Calculated properties

Q: What does PW91 give for ordered Cs0.25Rb0.75H in Pm-3m, No. 221 (remark: doubtful: it includes the strain energy of another functional's geometry)?
A: The mixing enthalpy with respect to Fm-3m RbH and Fm-3m CsH is 8.919 meV per atom.

Q: What does PW91 give for CsRbH2 in P4/mmm (remark: doubtful: it includes the strain energy of another functional's geometry)?
A: The mixing enthalpy with respect to Fm-3m RbH and Fm-3m CsH is 10.81 meV per atom.